Computed values

r2SCAN+rVV10 gives CoAsO4 (P2/m) a minimum nearest-neighbour distance for Co of 1.898 Å.
HSE12 gives Sr2ZnPBi (Cmc2_1) (pressure: 2 GPa) a computed band gap of 0.56 eV.
DFT (LDA) predicts that Pt5CoAl4 intermetallic (P4/mmm) (remark: doubtful: it includes the strain energy of another functional's geometry) has an E_form of -0.74 eV/atom.
DFT-r2SCAN predicts that TaAlCo4Mo2 intermetallic (P-4m2) has a mass per unit volume of 10.31 g/cm³, a mean distance to the closest neighbouring atom of 2.537 Å, a lattice parameter a of 4.182 Å, a lattice parameter c of 5.852 Å and a mean bond length between the Al site and its 8 nearest neighbours of 2.534 Å.
MACE-MPA-0 (machine-learned potential) gives NpCuAsO (P4/nmm) an E_form of -1.54 eV/atom.
DFT-r2SCAN gives CsRb3P2Br10 (Pmm2) (pressure: 1.5 GPa) an atomic volume of 33.3 Å3/atom.
HSE06+D3 gives LiYBr4 (lithium yttrium bromide) (P2/m) (ε_[010] = -1%, uniaxial) a computed Eg (direct) of 4.292 eV, an energy relative to the unstrained structure of -0.069 meV/atom and a uniaxial normal stress (compression negative) of -0.433 GPa.
DFT-PBEsol predicts that NbSi2O6 (P-31m) has a DOS within ~0.2 eV of EF of 0.574 states/eV per atom.
MACE-MPA-0 (machine-learned potential) predicts that ZrSn2O6 (zirconium tin oxide) (P-31m) has a bulk modulus B of 179 GPa.
rVV10 predicts that C2H6N10S2 (P-1) (remark: without LO-TO splitting) has a highest Γ-point phonon frequency of 2910 cm⁻¹.
DFT-r2SCAN gives Au2Sn3Pb intermetallic (P4_2/mcm) a mass per unit volume of 10.18 g/cm³, a mean distance to the closest neighbouring atom of 2.904 Å, a lattice parameter a of 6.819 Å and a lattice parameter c of 6.715 Å.
LAK gives ZnAs2 (zinc arsenide) (Pna2_1) a harmonic average of the effective mass of holes over crystal directions of 0.506 m_0. In experiments on ZnAs2 (monoclinic, P21/c), the hole mass is 2.45 m_e.
DFT-r2SCAN gives Ba2Ag3Se2Te2 (I4/mmm) an atomic volume of 30.1 Å3/atom.
SevenNet-l3i5+D3(BJ) (machine-learned potential) predicts that bromoform (CHBr3) (P6_3) (pressure: 1.5 GPa) (remark: without LO-TO splitting) has a highest Γ-point phonon frequency of 3140 cm⁻¹.
DFT-PBEsol predicts that CaMg5Se6 (calcium magnesium selenide) (C2/m) has a lowest ω_opt(Γ) (< 0 if imaginary) of 93.33 cm⁻¹.
OFR2 gives SbSeBr (P3m1) a strong optical absorption onset E_onset at 10 μm⁻¹ of 1.906 eV, a spectral reflectance at 589 nm of 39.28 %, a refractive index at 589 nm of 4.212, an imaginary part of the refractive index at 589 nm of 0.763, a refractive index at 193 nm of 0.837 and an imaginary part of the refractive index at 193 nm of 1.681.
DFT-r2SCAN gives CV2 (P-3m1) (ε_[0001] = +1.2%, uniaxial) a DOS within ~0.2 eV of EF of 0.407 states/eV per atom, a mean Fermi velocity ⟨vF⟩ of 2.361 10⁵ m/s, an energy relative to the unstrained structure of 2.131 meV/atom and a uniaxial normal stress (compression negative) of 5.183 GPa.
PET-OMat-S (machine-learned potential) gives Zr2CrHf2Mn intermetallic (Cmcm) a bulk modulus B of 103 GPa.
DFT-HSE06 predicts that Ni2CoGaO6 (nickel cobalt gallium oxide) (R3) (+2% (0001) biaxial strain) has a magnetic moment of 0.20 μB per atom.
DFT-r2SCAN gives Y3SiN (Pm-3m) a polycrystalline longitudinal sound velocity of 6.220 km/s, a polycrystalline shear wave velocity of 3.709 km/s and a θD from elastic constants of 445.5 K.
DFT-HSE06 gives Na5H4F (R-3m) a computed Eg (direct) of 5.427 eV.
DFT-r2SCAN gives Pb7SSe4Te2 (R-3m) an E_form of -0.62 eV/atom.
optB88-vdW predicts that LiHfRhPb intermetallic (F-43m) (remark: without LO-TO splitting) has a highest Γ-point phonon frequency of 351 cm⁻¹.
DFT-r2SCAN predicts that LaPtSbO6 (P312) (-2.4% (10-10) biaxial strain) has an energy relative to the unstrained structure of 10.39 meV/atom and a mean in-plane normal stress in the tension-positive convention of -4.729 GPa.